Simulation summary

1. NiGa (Pm-3m), (100) cleavage, cut between atomic planes 1.44 Å apart, with Ga outermost on one side and Ni on the other: r2SCAN (remark: r2SCAN probably overstates the clean faces' magnetism) rigid decohesion energy at an opening of 1.05 Å 2.036 J/m^2, rigid decohesion energy at an opening of 1.4 Å 2.721 J/m^2, rigid decohesion energy at an opening of 1.9 Å 3.450 J/m^2, rigid decohesion energy at an opening of 2.6 Å 3.980 J/m^2, rigid decohesion energy at an opening of 3.6 Å 4.239 J/m^2, unrelaxed W_sep at large separation 4.336 J/m^2
2. Ru(CH2CHCHCH2)(CO)3* → Ru(CH2CHCHCH2)(CO)2* + CO* on NH/Ru(0001) (NH precoverage = 7.5 nm⁻²), 1.59 nm² cell: RPBE//rev-vdW-DF2 (remark: the layer has a lower arrangement that the search missed; it binds differently on the clean surface) transition-state destabilisation relative to the clean surface, both energies referenced to the gas (positive = less stable) 1.17 eV
3. 6-fold site of α-AlF3(01-12), top Al atom (originally bonded to 6 F) carrying 1 CH3 (the surface has 1 F fewer), 1.92 nm² cell: r²SCAN+rVV10 Bader partial charge on the aluminum atom 2.59 e, total Bader charge on the ligands -0.74 e, displacement of the Al atom toward the vacuum 0.11 Å, d_min(Al–surface) 1.86 Å, remaining back-bond count of the Al atom to the surface 5
4. ZB indium phosphide, In-on-P antisite defect (InP), charge -1, spin 1/2, about Cs symmetry, nucleus: In with 3 P at 2.54 to 2.56 Å and 1 In at 2.79 Å, 2.79 Å from the atom with the most spin: r²SCAN on HSE06 geometries N↑ − N↓ in the atom's Voronoi cell 0.218 electrons
5. SiClI adsorbed on Si-terminated Mo5Si3(110): RPBE//rev-vdW-DF2 (remark: the same calculation in rev-vdW-DF2 missed its lab check) formation energy relative to HCl(g), SiH4(g), HI(g) and H2(g) -1.88 eV
6. surface reaction CH3O_ads → CH3_ads + O_ads on C54-type TiSi2(131) terminated by both Si and Ti atoms (axis convention a < b < c): harmonic transition-state theory on rev-vdW-DF2 (remark: this method missed its lab check on barriers) base-10 logarithm of the forward reaction rate constant in s⁻¹ at 200 °C -2.2, base-10 logarithm of the forward reaction rate constant in s⁻¹ at 300 °C 0.3, base-10 logarithm of the forward reaction rate constant in s⁻¹ at 400 °C 2.0, log10(k_rev/s⁻¹) at 300 °C, per site at unit coverages -8.5
7. Zn-substituted perovskite BaZrO3 (1 Zn on Ba sites per 8 formula units), stress-free, space group P1, pseudocubic axes a ≤ b ≤ c, single domain at 0 K and fixed strain: LDA (remark: the same calculation in r2SCAN+rVV10 missed its lab check; the cell is polar, so this may be a frozen ferroelectric's response) lowest principal static dielectric constant 31.2, middle eigenvalue of the static dielectric tensor 33.2, static relative permittivity ε_r (maximum principal value) 39.4
8. tungsten disilicide (WSi2) (I4/mmm), freestanding 4.09-nm-thick (110)-oriented thin film, 18 atomic layers, 300 K, current along [1-10]: PBEsol + non-self-consistent spin-orbit coupling on rescaled r²SCAN geometries (remark: not checked against measurements) ballistic Landauer conductance per unit width at μ − E_F = -0.2 eV 11.7 G₀/nm, ballistic Landauer conductance per unit width at μ − E_F = -0.1 eV 10.6 G₀/nm, ballistic Landauer conductance per unit width at μ − E_F = +0.1 eV 12.4 G₀/nm, ballistic Landauer conductance per unit width at μ − E_F = +0.2 eV 12.1 G₀/nm